First-principles data

| compound | case | method | remark | energy of the highest occupied electronic state in the slab's upper half, with the vacuum level at zero [eV] | vacuum-referenced CBM projected on the upper half of the slab [eV] |
|---|---|---|---|---|---|
| HCl/4H-SiC(11-20) at 7.5 HCl nm⁻², from the clean surface | 1.07 nm² cell | HSE06//r²SCAN+rVV10 | r2SCAN+rVV10 missed its lab check on level shifts | -7.26 | -3.28 |